First-principles data

1. hexagonal gallium nitride, cadmium–indium complex (Cd_Ga–In_Ga), charge 0, spin 1/2, about Cs symmetry, nucleus: Ga with 4 N at 1.93 to 1.95 Å, 1.94 Å from the atom with the most spin: DD-PBE0 on HSE06 geometries (remark: the isotropic part lacks core polarization) ⁶⁹Ga isotropic hyperfine coupling -67.0 MHz, ⁶⁹Ga anisotropic hyperfine parameter b (A∥ = a + 2b) -0.90 MHz
2. beta-gallium oxide, substitutional strontium impurity at the gallium site (Sr_Ga), charge 0, spin 1/2, on the Ga site with 6 O at a mean 2.00 Å, about C1 symmetry, nucleus: Ga with 6 O at 1.93 to 2.09 Å, 2.09 Å from the atom with the most spin: DD-PBE0 on HSE06 geometries (remark: a lower, rearranged state exists; the isotropic part lacks core polarization) ⁶⁹Ga isotropic hyperfine coupling -32.0 MHz, ⁶⁹Ga anisotropic hyperfine parameter b (A∥ = a + 2b) 0.49 MHz
3. zinc-blende GaP [F-43m], O on P's site next to Si on Ga's site, charge +1, spin 1/2, about Cs symmetry, nucleus: Ga with 3 P at 2.33 to 2.36 Å, with the most spin, mean of 2 alike: DD-PBE0 on HSE06 geometries (remark: this charge is never the stable one; the isotropic part lacks core polarization) ⁶⁹Ga isotropic hyperfine coupling 547 MHz, ⁶⁹Ga anisotropic hyperfine parameter b (A∥ = a + 2b) 51.0 MHz
4. ZB gallium arsenide, substitutional iridium impurity at the gallium site (Ir_Ga), charge +1, spin 1/2, about C3v symmetry, nucleus: Ga with 4 As at 2.44 to 2.48 Å, 4.08 Å from the atom with the most spin, mean of 3 alike: r2SCAN on HSE06 geometries (remark: sensitive to the k-mesh; rough, as it's sensitive to the k-mesh; the isotropic part lacks core polarization; in a test radical the isotropic part was over 25% off the all-electron value) ⁶⁹Ga isotropic hyperfine coupling 146 MHz, ⁶⁹Ga anisotropic hyperfine parameter b (A∥ = a + 2b) 9.44 MHz